Calculated properties

We ran DFT-r2SCAN on TaNbW (C2/m) and found that its colour CIELAB (L*) is 78, its colour CIELAB (a*) is 1, its colour CIELAB (b*) is 2 and its colour CIELAB (C*) is 2. When Ba$_{2}$Sr$_{2}$Ga$_{3}$ (C2/m) is calculated with DFT-r2SCAN, the colour CIELAB (L*) is 79, the colour CIELAB (a*) is -1, the colour CIELAB (b*) is 5 and the colour CIELAB (C*) is 5. When MnRhAs$_{2}$ (P$\bar{3}$m1) is calculated with DFT-r2SCAN, the colour CIELAB (L*) is 77, the colour CIELAB (a*) is -2, the colour CIELAB (b*) is 2 and the colour CIELAB (C*) is 3. When KInGe (P4/nmm) is calculated with DFT-r2SCAN, the colour CIELAB (L*) is 76, the colour CIELAB (a*) is -1, the colour CIELAB (b*) is 8 and the colour CIELAB (C*) is 8. We ran r²SCAN+rVV10 on AgSn2Bi (P4/mmm) and found that its colour CIELAB (L*) is 92, its colour CIELAB (a*) is -1, its colour CIELAB (b*) is 1 and its colour CIELAB (C*) is 2. We ran DFT-r2SCAN on RuZn$_{5}$ (Immm) and found that its colour CIELAB (L*) is 71, its colour CIELAB (a*) is 2, its colour CIELAB (b*) is -5 and its colour CIELAB (C*) is 5. When Hf6RhTe2 (P-62m) is calculated with DFT-r2SCAN, the colour CIELAB (L*) is 78, the colour CIELAB (a*) is 0.00, the colour CIELAB (b*) is 2 and the colour CIELAB (C*) is 2. When Ca$_{3}$Pd$_{2}$Au$_{4}$ (C2/m) is calculated with DFT-r2SCAN, the colour CIELAB (L*) is 76, the colour CIELAB (a*) is 2, the colour CIELAB (b*) is 2 and the colour CIELAB (C*) is 3. We ran DFT-r2SCAN on NbPdGa (I4mm) and found that its colour CIELAB (L*) is 77, its colour CIELAB (a*) is 1, its colour CIELAB (b*) is 3 and its colour CIELAB (C*) is 3. When Ca$_{2}$InGa$_{6}$ (P$\bar{3}$m1) is calculated with DFT-r2SCAN, the colour CIELAB (L*) is 87, the colour CIELAB (a*) is 1, the colour CIELAB (b*) is 4 and the colour CIELAB (C*) is 4. We ran DFT-r2SCAN on NiCu$_{4}$Al$_{5}$ (C2/m) and found that its colour CIELAB (L*) is 75, its colour CIELAB (a*) is 1, its colour CIELAB (b*) is -8 and its colour CIELAB (C*) is 8. We ran DFT-r2SCAN on Ca$_{2}$Ni$_{3}$GaSi$_{4}$ (P$\bar{4}$m2) and found that its colour CIELAB (L*) is 72, its colour CIELAB (a*) is 2, its colour CIELAB (b*) is 2 and its colour CIELAB (C*) is 3. We ran DFT-r2SCAN on Mg$_{2}$NiRuAs$_{2}$ (Ibam) and found that its colour CIELAB (L*) is 65, its colour CIELAB (a*) is 2, its colour CIELAB (b*) is -5 and its colour CIELAB (C*) is 5. We ran DFT-r2SCAN on ScPd$_{2}$Ga$_{2}$Sn (P$\bar{3}$m1) and found that its colour CIELAB (L*) is 82, its colour CIELAB (a*) is -1, its colour CIELAB (b*) is 9 and its colour CIELAB (C*) is 9. We ran DFT-r2SCAN on BaZnIn (P6$_{3}$/mmc) and found that its colour CIELAB (L*) is 73, its colour CIELAB (a*) is 9, its colour CIELAB (b*) is 8 and its colour CIELAB (C*) is 12. When NbFe$_{4}$Au (F$\bar{4}$3m) is calculated with DFT-r2SCAN, the colour CIELAB (L*) is 81, the colour CIELAB (a*) is -5, the colour CIELAB (b*) is 7 and the colour CIELAB (C*) is 8.